DFT results

AgOPTh (P4/nmm, #129), 600 K by r2SCAN (remark: These force constants put the top of the spectrum at 499 cm⁻¹, where frozen waves give 563, so the fit is doubtful) => frequency below which heat is carried (50%) 79 cm-1, frequency below which heat is carried (90%) 345 cm-1